The (110) surface of Zr2Zn3 (Fdd2) (7.7 Å film) was studied in PBEsol, where its D(E) averaged from about 0.2 eV below to about 0.2 eV above EF equals 0.969 states/eV per atom.

Within HSE06+D3(BJ), a sheet of TaSnSSe3 (Pm) (4 layers) is found to have a D(E) averaged from about 0.2 eV below to about 0.2 eV above EF of 0.320 states/eV per atom.

The I_Te defect in Sc4CuTe (P2_1/m, No. 11) (substituted fraction x = 1/4) was studied in PET-OMAD-S (machine-learned potential), where its substitutional energy equals 1.03 eV.

SrRhCoAs2(100) surface (I-4m2, No. 119) (5.9-Å-thick slab) was studied in HSE06, where its vacuum work function equals 4.11 eV.